Calculated properties

| Compound | Symmetry | System | Method | Remark | Result |
|---|---|---|---|---|---|
| HgMgS (89.1% Hg) | F-43m | substitutionally disordered alloy | r2SCAN+rVV10 | - | mean nearest-neighbour Hg–S distance 2.55 Å; mean nearest-neighbour Mg–S distance 2.45 Å |
| CdMgTe (37.1% Cd) | F-43m | substitutionally disordered alloy | r2SCAN+rVV10 | - | mean nearest-neighbour Cd–Te distance 2.83 Å; mean nearest-neighbour Mg–Te distance 2.79 Å |
| Pb0.233La0.767Se | Fm-3m | substitutionally disordered alloy | r2SCAN+rVV10 | - | mean nearest-neighbour Pb–Se distance 3.06 Å; mean nearest-neighbour La–Se distance 3.06 Å |
| Zr2Si0.5Ni0.5 | I4/mcm | substitutionally disordered alloy | DFT (r2SCAN) | - | mean nearest-neighbour Zr–Si distance 2.81 Å; mean nearest-neighbour Zr–Ni distance 2.79 Å; mean separation between nearest-neighbor silicon atoms 2.72 Å; mean nearest-neighbour Si–Ni distance 2.62 Å; mean separation between nearest-neighbor nickel atoms 2.56 Å |
| La0.5Y0.5VO4 | I41/amd | substitutionally disordered alloy | DFT (r2SCAN) | - | mean nearest-neighbour La–O distance 2.49 Å; mean nearest-neighbour Y–O distance 2.40 Å |
| (Ti0.25Zr0.75)2InN | P63/mmc | substitutionally disordered alloy | DFT (r2SCAN) | - | mean nearest-neighbour Ti–N distance 2.14 Å; mean nearest-neighbour Zr–N distance 2.26 Å |
| InP0.967N0.033 | P63mc | substitutionally disordered alloy | r2SCAN+rVV10 | - | mean nearest-neighbour In–P distance 2.55 Å; mean nearest-neighbour In–N distance 2.23 Å |
| Al0.733Co0.267P | F-43m | substitutionally disordered alloy | DFT (r2SCAN) | Its Co was calculated without spin, though such an ion may have a moment. In our three tests the state with spin was the lower, so these values may be a wrong state's | mean nearest-neighbour Al–P distance 2.37 Å; mean nearest-neighbour Co–P distance 2.17 Å |
| Ti0.25Fe0.75B | Pnma | substitutionally disordered alloy | DFT (r2SCAN) | - | mean nearest-neighbour Ti–B distance 2.27 Å; mean nearest-neighbour Fe–B distance 2.21 Å |
| (Bi0.7335Sb0.2665)2Te3 | R-3m | substitutionally disordered alloy | r2SCAN+rVV10 | - | mean nearest-neighbour Bi–Te distance 3.15 Å; mean nearest-neighbour Sb–Te distance 3.10 Å |
| CuIn0.375B0.625S2 | I-42d | substitutionally disordered alloy | DFT (r2SCAN) | - | mean nearest-neighbour In–S distance 2.44 Å; mean nearest-neighbour B–S distance 1.98 Å |
| MgTi0.25Ge0.75O3 | R-3 | random alloy | DFT (r2SCAN) | - | mean nearest-neighbour Ti–O distance 1.97 Å; mean nearest-neighbour Ge–O distance 1.91 Å |
| Cu2ZnSi0.5Ge0.5S4 | Pmn21 | substitutionally disordered alloy | DFT (r2SCAN) | - | mean nearest-neighbour Si–S distance 2.15 Å; mean nearest-neighbour Ge–S distance 2.24 Å |
| GaSeS (10.4% S) | P63/mmc | substitutionally disordered alloy | r2SCAN+rVV10 | - | mean nearest-neighbour Ga–Se distance 2.45 Å; mean nearest-neighbour Ga–S distance 2.35 Å |
| Co0.25Fe0.75B | Pnma | substitutionally disordered alloy | DFT (r2SCAN) | - | mean nearest-neighbour Co–B distance 2.13 Å; mean nearest-neighbour Fe–B distance 2.15 Å |
| Hf0.1Ti0.9S3 | P21/m | random alloy | r2SCAN+rVV10 | - | mean nearest-neighbour Hf–S distance 2.60 Å; mean nearest-neighbour Ti–S distance 2.52 Å |
| Sc0.5Y0.5Se | Fm-3m | substitutionally disordered alloy | DFT (r2SCAN) | - | mean nearest-neighbour Sc–Se distance 2.77 Å; mean nearest-neighbour Y–Se distance 2.85 Å |
| Cd0.5Mn0.5Se | P63mc | substitutionally disordered alloy | r2SCAN+rVV10 | - | mean nearest-neighbour Cd–Se distance 2.64 Å; mean nearest-neighbour Mn–Se distance 2.53 Å |
| Ge(Se0.25S0.75)2 | I-42d | substitutionally disordered alloy | r2SCAN+rVV10 | - | mean nearest-neighbour Ge–Se distance 2.35 Å; mean nearest-neighbour Ge–S distance 2.23 Å |
| SiSn (3.3% Sn) | Fd-3m | substitutionally disordered alloy | DFT (r2SCAN) | - | mean separation between nearest-neighbor silicon atoms 2.36 Å; mean nearest-neighbour Si–Sn distance 2.54 Å |
| Cd0.357Mg0.643SiAs2 | I-42d | random alloy | DFT (r2SCAN) | - | mean nearest-neighbour Cd–As distance 2.65 Å; mean nearest-neighbour Mg–As distance 2.62 Å |
| Pd2Ge0.238As0.762 | P-62m | random alloy | DFT (r2SCAN) | - | mean nearest-neighbour Pd–Ge distance 2.60 Å; mean nearest-neighbour Pd–As distance 2.63 Å |
| V3Si0.75Ir0.25 | Pm-3n | substitutionally disordered alloy | DFT (r2SCAN) | - | mean nearest-neighbour V–Si distance 2.62 Å; mean nearest-neighbour V–Ir distance 2.64 Å |
| Sn0.636Zr0.364Se2 | P-3m1 | random alloy | r2SCAN+rVV10 | - | mean nearest-neighbour Sn–Se distance 2.71 Å; mean nearest-neighbour Zr–Se distance 2.71 Å |
| Zr(Te0.2405S0.7595)2 | P-3m1 | substitutionally disordered alloy | r2SCAN+rVV10 | - | mean nearest-neighbour Zr–Te distance 2.90 Å; mean nearest-neighbour Zr–S distance 2.57 Å |
| Ga1.958Lu0.042O3 | C2/m | random alloy | DFT (r2SCAN) | - | mean nearest-neighbour Ga–O distance 1.94 Å; mean nearest-neighbour Lu–O distance 2.18 Å |
| GdV0.375Ti0.625O3 | Pnma | substitutionally disordered alloy | r2SCAN+U | - | mean nearest-neighbour V–O distance 2.09 Å; mean nearest-neighbour Ti–O distance 2.01 Å |
| In2.167Sc3.833WO12 | R-3 | random alloy | DFT (r2SCAN) | - | mean nearest-neighbour In–O distance 2.19 Å; mean nearest-neighbour Sc–O distance 2.14 Å |
| Ti2InN0.5C0.5 | P63/mmc | random alloy | DFT (r2SCAN) | - | mean nearest-neighbour Ti–N distance 2.10 Å; mean nearest-neighbour Ti–C distance 2.11 Å |
| Cr0.25Ti0.75B2 | P6/mmm | substitutionally disordered alloy | DFT (r2SCAN) | - | mean nearest-neighbour Cr–B distance 2.35 Å; mean nearest-neighbour Ti–B distance 2.36 Å |
| (Co0.25Ni0.75)2MnGa | Fm-3m | substitutionally disordered alloy | DFT (r2SCAN) | - | mean nearest-neighbour Co–Mn distance 2.49 Å; mean nearest-neighbour Co–Ga distance 2.49 Å; mean nearest-neighbour Ni–Mn distance 2.50 Å; mean nearest-neighbour Ni–Ga distance 2.50 Å |
| Sb1.917Rh0.083Se3 | Pnma | random alloy | r2SCAN+rVV10 | - | mean nearest-neighbour Sb–Se distance 2.91 Å; mean nearest-neighbour Rh–Se distance 2.55 Å |